r2SCAN+rVV10 predicts that the reaction SiH2(g) + CH3* → CH2(SiH3)* (insertion in a surface bond) at a surface Si atom at a step's edge on bilayer-stepped 4H-SiC(000-1), otherwise H-saturated (H bonded to a neighbouring Si, A = 2.62 nm² per cell) has a Si-C distance at the transition state (a bond that the reaction forms) of 2.25 Å, a Si-H distance at the transition state (a bond that the reaction forms) of 1.50 Å, a C-H distance at the transition state (a bond that the reaction breaks) of 1.59 Å and a lower bound on the transition state's imaginary frequency of 1211 cm-1.